Simulation summary

| Formula | Space group | System | Theory | Remark | Result |
|---|---|---|---|---|---|
| Al(CH3)2Cp adsorbed on Al/Ru-terminated RuAl(110) | - | - | rev-vdW-DF2 | this method missed its lab check on binding energies; an adsorbate's ring lies on the surface, and has nearly left its metal; some starts fell apart, so it may be short-lived | adsorption free energy in the harmonic approximation at 200 °C and 10 Pa -1.49 eV; adsorption free energy in the harmonic approximation at 300 °C and 10 Pa -1.15 eV; adsorption free energy in the harmonic approximation at 400 °C and 10 Pa -0.82 eV |
| Al3As4In | P-43m, cubic | Cu_i, ordered phase of the alloy | DFT-r2SCAN | - | d_NN(Cu–Al) at q = 0 2.46 Å; d_NN(Cu–Al) at q = -1 2.42 Å |
| amorphous phase of In-Ga-Zn-O with 1:4:1 cation stoichiometry | - | In atom (bonded to 6 O at 2.04 to 2.61 Å), undefected host, quenched structure no. 6 | LAK on r²SCAN geometries | such values missed their lab check, which had only other elements; a learned potential made the glass | QCC C_Q for In-115 236 MHz |
| monoclinic ZrO2 | P21/c | F on O's site next to Hf on Zr's site, charge 0, spin 1/2, on the O site with 3 Zr at a mean 2.09 Å, about C1 symmetry, nucleus: Zr with 7 O at 2.04 to 2.28 Å, 3.37 Å from the atom with the most spin | PBEsol on HSE06 geometries | - | ∫(ρ↑ − ρ↓) dV over the atom's Voronoi cell 0.055 electrons |